{"compound": "Y5Bi4P", "space_group": "I4/m", "method": "r2SCAN+rVV10", "absorption cross section per unit volume of a small sphere in water from 400 to 700 nm [μm²/μm³]": 12, "absorption cross section per unit volume of a small sphere in water from 700 to 1350 nm [μm²/μm³]": 4.6}
{"compound": "tetragonal intermetallic ZrRhAg2", "space_group": "I4/mmm, No. 139", "method": "r2SCAN meta-GGA", "stiffness matrix element C11 [GPa]": 221, "stiffness matrix element C12 [GPa]": 173, "stiffness matrix element C13 [GPa]": 103, "stiffness matrix element C33 [GPa]": 200, "stiffness matrix element C44 [GPa]": 71.4, "stiffness matrix element C66 [GPa]": 81.8}
{"compound": "cubic intermetallic Mg2ZrPd", "space_group": "F-43m, No. 216", "method": "r2SCAN meta-GGA", "n(Zr 4d) per atom summed over filled states": 3.7, "occupied Zr 4d band center relative to the Fermi level [eV]": -1.41, "n(Pd 4d) per atom summed over filled states": 9.3, "occupied Pd 4d band center relative to the Fermi level [eV]": -3.22}
{"compound": "Ag2AlBO4", "space_group": "I-4", "method": "r2SCAN shifted to the HSE06 gap", "refractive index in the long-wavelength limit": 1.96, "high-frequency relative permittivity": 3.82, "refractive index at a wavelength of 589 nm": 2.00, "birefringence Δn at long wavelengths": 0.009, "optical birefringence at 589 nm": 0.013, "energy at which direct absorption first reaches 1 per micrometre [eV]": 3.06}